Computed values

At the HSE06 on r²SCAN geometries level, an O atom (neighbours Ga at 1.82 Å (which has 3 O), Zn at 1.89 Å (4 O), Zn at 1.94 Å (4 O); 2.87 Å from the defect) at interstitial H (charge -1; as H on metal; nearest metals Ga at 1.6 Å, Zn at 3.1 Å, Zn at 3.2 Å, Ga at 3.2 Å and Zn at 3.3 Å) in a-InGaZnO4 at a low density of 5.24 g/cm³ (remark: such values missed their lab check; a learned potential made the glass; usually not the lowest form at this charge) shows a nuclear quadrupole coupling constant C_Q of ¹⁷O of 4.52 MHz and a quadrupole asymmetry parameter η of 0.27.